First-principles data

formula & symmetry & system & method & remark & result \\
\hline
Cu3Au-type Ir3V & - & Co_Ir, 1 out of 24 & r²SCAN+rVV10 & - & DOS near E_F (about ±0.4 eV) 0.580 states/eV per atom \\
cesium platinum fluoride CsPtF6 & R-3m & - & HSE06 & doubtful: it includes the strain energy of another functional's geometry & ΔE_f -1.73 eV atom⁻¹ \\
ordered Hf0.2Ti0.8C & R-3m & W_Hf, 1 out of 4 & PET-OMAD-S (machine-learned potential) & - & substitution energy E_sub 0.94 eV \\
BeSeTe3Zn3(010) & Cm & t_film = 8.3 Å & HSE06 & - & surface formation energy 0.23 J m⁻² \\
iron nickel boride FeNiB & Pmma & V_B^× (next to 3 Fe and 6 Ni), 36-atom supercell, referenced to the pure elements & PBEsol & - & formation energy E_f 1.48 eV \\
Mo-Ni-Cu compound MoNiCu & P-6m2 & (11-20)-oriented surface, t_film = 6.1 Å & HSE06 & - & theoretical E_g 0.00 eV \\
Ti-Mo-Mn compound TiMoMn4 & F-43m & - & HSE06 & - & DOS near E_F (about ±0.4 eV) 0.839 states/eV per atom \\
Zr-Zn-In-Ga compound Zr8Zn4InGa3 & Immm & - & SOGGA & doubtful: it includes the strain energy of another functional's geometry & ΔE_mix vs. I4/mmm Zr2ZnIn and I4/mmm Zr2ZnGa 2.497 meV/atom \\